{"formula": "nitrogen vacancy (V_N) close to the interface between amorphous Al2O3 and amorphous Si3N4", "case": "a-Si3N4 side, 1.2 Å from interface 2, site with 3 Si nearest neighbors", "xc": "r²SCAN", "remark": "one site in one model; a metastable level in HSE06; the defect moves or rebonds away from this site; the same calculation in HSE06 missed its lab check", "(+1/0) charge transition level above the a-Si3N4 VBM [eV]": 1.78, "(0/-1) charge transition level above the a-Si3N4 VBM [eV]": 1.57}
{"formula": "interstitial oxygen near the interface of SiO2 on Si3N4", "case": "on the amorphous SiO2 side of interface 1 at 5.8 Å, 1 O + 1 Si neighbours in the 0 state and 2 Si in the -2 state", "xc": "r²SCAN", "remark": "one site in one model; one charge is only metastable; the defect moves or rebonds away from this site; its depth differs with its charge; the same calculation in HSE06 missed its lab check", "(0/-2) charge transition level above the a-Si3N4 VBM [eV]": -0.38, "(-1/-2) charge transition level above the a-Si3N4 VBM [eV]": -1.20}
{"formula": "an Al vacancy near the interface of Si3N4 on the polar faces of Al0.25Ga0.75N", "case": "5.8 Å into the Al0.25Ga0.75N from interface 1, the metal face, (0001), of Al0.25Ga0.75N against Si3N4, at a site bonded to 4 N", "xc": "HSE06", "remark": "one site in one model; a metastable level; the defect moves or rebonds away from this site; this method missed its lab check", "(+2/+1) charge transition level above the a-Si3N4 VBM [eV]": 0.20, "energy from the +2/+1 transition level up to the amorphous Si3N4 CBM [eV]": 4.24, "E(+1/0) − E_V, with E_V of Al0.25Ga0.75N [eV]": 1.05, "CTL (+1/0) depth below the Al0.25Ga0.75N CBM [eV]": 2.67, "(+1/0) charge transition level above the a-Si3N4 VBM [eV]": 0.22, "energy from the +1/0 transition level up to the amorphous Si3N4 CBM [eV]": 4.22}